Calculated properties

germanium-doped ZrO₂ in the polar Pca2_1 phase, Ge on 6.25% of cation sites, (111) film at -1% biaxial strain, one quasi-random Zr30Ge2O64 cell, lowest unconstrained path found for polarization reversal in 32 formula units; r2SCAN+rVV10; VTS per cation 33.55 Å3; calculated energy band gap (at the transition state) 4.36 eV
titanium-doped Hf₀.₅Zr₀.₅O₂ in the polar Pca2_1 phase, Ti on 25% of cation sites, stress-free, one quasi-random Hf12Zr12Ti8O64 cell, lowest unconstrained path found for polarization reversal in 32 formula units; r2SCAN+rVV10 (remark: the saddle is unconfirmed); VTS per cation 34.03 Å3; calculated energy band gap (at the transition state) 3.52 eV
yttrium-doped ZrO₂ in the polar Pca2_1 phase, Y on 6.25% of cation sites with compensating V_O on 1.56% of O sites, stress-free, one quasi-random Zr30Y2O63 cell; r2SCAN+rVV10; crystal volume per cation-sublattice site 34.25 Å3; mean displacement of the anions along the polar axis from the cubic fluorite positions 0.269 Å
wurtzite AlN with 33.3% Gd on the cation sublattice, (0001) film at -3% biaxial strain, one quasi-random Al32Gd16N48 cell, lowest unconstrained path found for polarization reversal in 48 formula units; r2SCAN+rVV10 (remark: 4f levels left out); VTS per cation 25.17 Å3; c/a at the transition state 1.694; calculated energy band gap (at the transition state) 2.97 eV
polar orthorhombic (Pca21) ZrO₂ with Ta on 12.5% of the cation sites and N on 6.25% of the anion sites, stress-free, one quasi-random Zr28Ta4O60N4 cell, uniform polarization reversal with oxygen crossing the cation planes, through Pbcm; r2SCAN+rVV10; VTS per cation 33.00 Å3; calculated energy band gap (at the transition state) 3.55 eV
wurtzite AlN with 50% Sc on the cation sublattice, (0001) film at -2% biaxial strain, one quasi-random Al24Sc24N48 cell, uniform polarization reversal through the layered hexagonal structure; r2SCAN+rVV10; VTS per cation 21.61 Å3; c/a at the transition state 1.368; calculated energy band gap (at the transition state) 1.27 eV
polar orthorhombic (Pca2_1) Hf₀.₅Zr₀.₅O₂, Ge on 3.12% of cation sites, uncompensated O vacancies on 1.56% of O sites, stress-free, one quasi-random Zr16Hf15GeO63 cell, uniform polarization reversal with oxygen crossing the cation planes, through Pbcm; r2SCAN+rVV10; VTS per cation 32.80 Å3; calculated energy band gap (at the transition state) 3.20 eV
wurtzite AlN with Sc on 25% of the cation sites, (0001) film at -3% biaxial strain, one quasi-random Al36Sc12N48 cell, uniform polarization reversal through the layered hexagonal structure; r2SCAN+rVV10; VTS per cation 19.60 Å3; c/a at the transition state 1.485; calculated energy band gap (at the transition state) 2.19 eV
nonpolar orthorhombic Pbcn polymorph of HfO₂ at an Ge cation fraction of 18.8%, stress-free, one quasi-random Hf26Ge6O64 cell; r2SCAN+rVV10; crystal volume per cation-sublattice site 34.41 Å3
tetragonal (P42/nmc) ZrO2 with Ba on 3.12% of the cation sites and Nb on 6.25% of the cation sites, stress-free, one quasi-random Zr29Nb2BaO64 cell; r2SCAN+rVV10 (remark: the tetragonal cell is distorted, and is tetragonal only on average); crystal volume per cation-sublattice site 34.14 Å3
layered-hexagonal Ga₀.₇₅Sc₀.₂₅N (constrained flat) with O at a 12.5% anion-site fraction and cation vacancies at a 4.17% cation-site fraction for charge balance, stress-free, one quasi-random Ga34Sc12N42O6 cell; r2SCAN+rVV10; crystal volume per cation-sublattice site 22.98 Å3; c/a lattice parameter ratio 1.318
wurtzite AlN, (0001) film at -2% biaxial strain, uniform polarization reversal through the layered hexagonal structure; r2SCAN+rVV10; VTS per cation 18.04 Å3; c/a at the transition state 1.481; calculated energy band gap (at the transition state) 4.44 eV
anion-doped polar o-Hf₀.₅Zr₀.₅O₂ with 3.12% of the anion sites occupied by N and 1.56% of the O sites vacant as charge compensation, stress-free, one quasi-random Hf16Zr16O61N2 cell, uniform polarization reversal through the tetragonal structure; r2SCAN+rVV10; VTS per cation 33.49 Å3; calculated energy band gap (at the transition state) 3.85 eV
wurtzite ZnO with 8.33% Ca on the cation sublattice, (0001) film at 0% biaxial strain, one quasi-random Zn44Ca4O48 cell; r2SCAN+rVV10; crystal volume per cation-sublattice site 24.13 Å3; c/a lattice parameter ratio 1.592; u_avg (wurtzite internal parameter) 0.3834; average biaxial film stress σf (compressive negative) 0.0 GPa
vacancy-compensated Ga-doped Hf₀.₅Zr₀.₅O₂ (monoclinic, P21/c) with 6.25% Ga on cation sites and 1.56% vacancies on O sites, clamped to the polar phase's (111) plane at +2% biaxial strain, in its own lowest orientation, one quasi-random Hf15Zr15Ga2O63 cell; r2SCAN+rVV10; crystal volume per cation-sublattice site 33.36 Å3; average biaxial film stress σf (compressive negative) -2.3 GPa
polar orthorhombic (Pca2_1) Hf₀.₅Zr₀.₅O₂, Sn on 6.25% of cation sites, uncompensated O vacancies on 3.12% of O sites, stress-free, one quasi-random Hf15Zr15Sn2O62 cell, uniform polarization reversal through the tetragonal structure; r2SCAN+rVV10 (remark: the tetragonal structure is distorted); VTS per cation 33.80 Å3; calculated energy band gap (at the transition state) 3.00 eV